Calculations on Li2TeCl6 [P-31m] with r2SCAN+rVV10 yield a density of 2.97 g/cm³, an energy above competing phases of 49 meV/atom and a cohesive energy of 2.86 eV/atom.
With r2SCAN meta-GGA, we obtain for the copper hafnium telluride Cu4HfTe4 [P-43m] a density of 7.02 g/cm³, an energy above competing phases of 57 meV/atom and a cohesive energy of 3.79 eV/atom.
Calculations on the scandium rhodium oxide Sc3RhO [Cmcm] with r2SCAN meta-GGA yield a density of 5.24 g/cm³, an energy above competing phases of 24 meV/atom, a cohesive energy of 5.78 eV/atom and a states at Fermi level of 0.80 per eV per atom.
With r2SCAN meta-GGA, we obtain for La6FeSn2 intermetallic [Fm-3m] a density of 6.73 g/cm³, an energy above competing phases of 30 meV/atom, a cohesive energy of 4.33 eV/atom and a states at Fermi level of 0.66 per eV per atom.
Calculations on InGeTe [R-3m] with r2SCAN+rVV10 yield a density of 5.61 g/cm³, an energy above competing phases of 38 meV/atom, a cohesive energy of 3.32 eV/atom and a states at Fermi level of 0.01 per eV per atom.
With r2SCAN meta-GGA, we obtain for MgCdSeS [Pna2_1] a density of 4.00 g/cm³, an energy above competing phases of 48 meV/atom and a cohesive energy of 3.24 eV/atom.
Calculations on the lanthanum boride LaB6 [Pm-3m] with r2SCAN meta-GGA yield a density of 4.73 g/cm³, an energy above competing phases of -183 meV/atom, a cohesive energy of 6.48 eV/atom and a states at Fermi level of 0.11 per eV per atom. In the lab, it shows a density of 4.76 g/cm³ and a cohesive energy of 6.249 eV per atom (atomisation enthalpy at 298 K, laser-induced fluorescence).
With r2SCAN meta-GGA, we obtain for Sr2Pd4P3 [I-4m2] a density of 6.72 g/cm³, an energy above competing phases of -15 meV/atom, a cohesive energy of 4.32 eV/atom and a states at Fermi level of 0.35 per eV per atom.
Calculations on Ag2In2SeS3 [C2] with r2SCAN+rVV10 yield a density of 5.15 g/cm³, an energy above competing phases of 5 meV/atom and a cohesive energy of 3.47 eV/atom.
With r2SCAN+rVV10, we obtain for Cs2TiGe3O9 [P6_3/m] a density of 4.85 g/cm³, an energy above competing phases of -22 meV/atom and a cohesive energy of 5.23 eV/atom.
With r2SCAN meta-GGA, we obtain for KPrSiSe4 [P2_1] a density of 4.21 g/cm³ and an energy above competing phases of -43 meV/atom. When KPrSiSe4 (monoclinic) is measured, the density is 4.357 g/cm³ (single crystal, calculated from X-ray cell).
With optB86b-vdW, we obtain for the yttrium scandium germanide Y2ScGe2 [P4/mbm] a density of 5.43 g/cm³, an energy above competing phases of 26 meV/atom and a states at Fermi level of 0.82 per eV per atom.
Calculations on LiTaSiO5 [P2_1/c] with r2SCAN meta-GGA yield a density of 5.15 g/cm³, an energy above competing phases of -12 meV/atom and a cohesive energy of 6.54 eV/atom.
Calculations on K2AuGa intermetallic [R3m] with rev-vdW-DF2 yield a density of 3.75 g/cm³, an energy above competing phases of 39 meV/atom and a states at Fermi level of 0.60 per eV per atom.
With r2SCAN meta-GGA, we obtain for LuCu4Al8 intermetallic [I4/mmm] a density of 5.59 g/cm³, an energy above competing phases of 1 meV/atom, a cohesive energy of 4.06 eV/atom and a states at Fermi level of 0.26 per eV per atom.
With r2SCAN meta-GGA, we obtain for ReAl2 intermetallic [Fddd] a density of 9.27 g/cm³, an energy above competing phases of 58 meV/atom, a cohesive energy of 5.18 eV/atom and a states at Fermi level of 0.68 per eV per atom.
With r2SCAN meta-GGA, we obtain for Bi2SiO5 [Cmc2_1] a density of 7.82 g/cm³, an energy above competing phases of 11 meV/atom and a cohesive energy of 4.91 eV/atom.
With r2SCAN meta-GGA, we obtain for Zr4BN [Cmmm] a density of 6.19 g/cm³, an energy above competing phases of 103 meV/atom, a cohesive energy of 6.47 eV/atom and a states at Fermi level of 0.72 per eV per atom.
Calculations on the lanthanum tin fluoride LaSnF7 [P2_1/c] with r2SCAN meta-GGA yield a density of 4.39 g/cm³, an energy above competing phases of -57 meV/atom and a cohesive energy of 5.00 eV/atom.
Calculations on BaPt intermetallic [Cmcm] with r2SCAN meta-GGA yield a density of 9.33 g/cm³, an energy above competing phases of 50 meV/atom, a cohesive energy of 4.70 eV/atom and a states at Fermi level of 0.08 per eV per atom.
With r2SCAN+rVV10, we obtain for the strontium aluminum oxide Sr2Al6O11 [Pnnm] a density of 3.82 g/cm³, an energy above competing phases of -7 meV/atom and a cohesive energy of 6.41 eV/atom.
With r2SCAN+U, we obtain for normal spinel Mg2TiO4 [Fd-3m] a density of 3.62 g/cm³ and an energy above competing phases of 5 meV/atom. When Mg2TiO4 (Fd-3m) is measured, the density is 3.53 g/cm³ (298 K).
With r2SCAN meta-GGA, we obtain for the barium yttrium copper sulfide BaYCuS3 [Cmcm] a density of 4.61 g/cm³, an energy above competing phases of -59 meV/atom and a cohesive energy of 5.14 eV/atom.
Calculations on Ni34Zr3O40 [I4/mmm] with r2SCAN+U yield a density of 6.46 g/cm³ and an energy above competing phases of 87 meV/atom.